Calculated properties

We ran r2SCAN+rVV10 on GaInTe3 in Cc, monoclinic and found that its elastic stiffness constant C44 is 10.4 GPa, its elastic stiffness constant C55 is 17.2 GPa, its elastic stiffness constant C66 is 17.3 GPa, its elastic stiffness constant C15 is 7.6 GPa, its elastic stiffness constant C25 is -5.0 GPa and its elastic stiffness constant C35 is 3.7 GPa.
When Nd5Cu5O13 in P2/m is calculated with r2SCAN meta-GGA, the elastic stiffness constant C46 is 0.0 GPa.
We ran r2SCAN meta-GGA on Cs2Mg(H2P2O7)2·2H2O in P-1 and found that its elastic stiffness constant C44 is 8.3 GPa, its elastic stiffness constant C55 is 7.6 GPa, its elastic stiffness constant C66 is 10.9 GPa, its elastic stiffness constant C14 is -0.2 GPa, its elastic stiffness constant C15 is 1.6 GPa and its elastic stiffness constant C16 is 9.6 GPa.
When Li3TeO4H in P2_1/m, monoclinic is calculated with r2SCAN+rVV10, the elastic stiffness constant C44 is 24.3 GPa, the elastic stiffness constant C55 is 14.7 GPa, the elastic stiffness constant C66 is 26.2 GPa, the elastic stiffness constant C15 is -2.7 GPa, the elastic stiffness constant C25 is 1.1 GPa and the elastic stiffness constant C35 is -1.4 GPa.
We ran r2SCAN meta-GGA on Al4Rh5Ti in P4/mmm, tetragonal and found that its elastic stiffness constant C11 is 383 GPa, its elastic stiffness constant C12 is 104 GPa, its elastic stiffness constant C13 is 160 GPa, its elastic stiffness constant C33 is 302 GPa, its elastic stiffness constant C44 is 104 GPa and its elastic stiffness constant C66 is 104 GPa.
We ran r2SCAN meta-GGA on Sr3Ca2Si2N6 in C2/c and found that its elastic stiffness constant C11 is 189 GPa, its elastic stiffness constant C12 is 76.0 GPa, its elastic stiffness constant C13 is 50.5 GPa, its elastic stiffness constant C22 is 122 GPa, its elastic stiffness constant C23 is 68.7 GPa and its elastic stiffness constant C33 is 183 GPa.
We ran r2SCAN meta-GGA on SrPdSn6 in Amm2 and found that its elastic stiffness constant C44 is 10.1 GPa, its elastic stiffness constant C55 is 11.7 GPa and its elastic stiffness constant C66 is 32.3 GPa.
When Ca2Pd2Au3 in C2/m is calculated with r2SCAN meta-GGA, the elastic stiffness constant C44 is 40.9 GPa, the elastic stiffness constant C55 is 24.9 GPa, the elastic stiffness constant C66 is 19.6 GPa, the elastic stiffness constant C15 is -7.6 GPa, the elastic stiffness constant C25 is 10.1 GPa and the elastic stiffness constant C35 is 12.9 GPa.
When PtY6Te3Se2 in C2/m, monoclinic is calculated with r2SCAN+rVV10, the elastic stiffness constant C44 is 64.4 GPa, the elastic stiffness constant C55 is 33.6 GPa, the elastic stiffness constant C66 is 28.5 GPa, the elastic stiffness constant C15 is 14.6 GPa, the elastic stiffness constant C25 is -9.2 GPa and the elastic stiffness constant C35 is -5.7 GPa.
When V3PtB4 in Pmmm is calculated with r2SCAN meta-GGA, the elastic stiffness constant C11 is 473 GPa, the elastic stiffness constant C12 is 174 GPa, the elastic stiffness constant C13 is 203 GPa, the elastic stiffness constant C22 is 384 GPa, the elastic stiffness constant C23 is 209 GPa and the elastic stiffness constant C33 is 447 GPa.
When Cu2Cr3NbS8 in P2221 is calculated with r2SCAN meta-GGA, the elastic stiffness constant C44 is 43.4 GPa, the elastic stiffness constant C55 is 35.7 GPa and the elastic stiffness constant C66 is 44.4 GPa.
When KMnPO4·H2O in Pmn21 is calculated with r2SCAN+U (remark: elastically unstable), the elastic stiffness constant C11 is 115 GPa, the elastic stiffness constant C12 is 24.4 GPa, the elastic stiffness constant C13 is 29.9 GPa, the elastic stiffness constant C22 is 73.4 GPa, the elastic stiffness constant C23 is 34.0 GPa and the elastic stiffness constant C33 is 101 GPa.
We ran r2SCAN+rVV10 on Ba2SrLaS4 in P2/m and found that its elastic stiffness constant C44 is 47.2 GPa, its elastic stiffness constant C55 is 45.8 GPa, its elastic stiffness constant C66 is 34.0 GPa, its elastic stiffness constant C15 is -16.7 GPa, its elastic stiffness constant C25 is 17.3 GPa and its elastic stiffness constant C35 is -0.3 GPa.
When Ba2P2Se6 in P21/c is calculated with r2SCAN+rVV10, the elastic stiffness constant C11 is 47.8 GPa, the elastic stiffness constant C12 is 20.2 GPa, the elastic stiffness constant C13 is 25.2 GPa, the elastic stiffness constant C22 is 30.8 GPa, the elastic stiffness constant C23 is 24.6 GPa and the elastic stiffness constant C33 is 48.6 GPa.
We ran r2SCAN meta-GGA on InPt2SrSb in P2_1/m, monoclinic and found that its elastic stiffness constant C46 is -7.5 GPa.
We ran r2SCAN+rVV10 on C10H8Cl2CuN2 in P-1, triclinic and found that its elastic stiffness constant C24 is -1.7 GPa, its elastic stiffness constant C25 is 0.3 GPa, its elastic stiffness constant C26 is -8.4 GPa, its elastic stiffness constant C34 is 7.0 GPa, its elastic stiffness constant C35 is 9.5 GPa and its elastic stiffness constant C36 is 3.3 GPa.